crystal; symmetry; theory; E_mix (ref. Cs3K2AgSb2 and Cs3K2CuSb2, both R-3m) [meV per atom]
Cs6K4CuAgSb4; P2/m, No. 10; DFT-HSE06; 0.854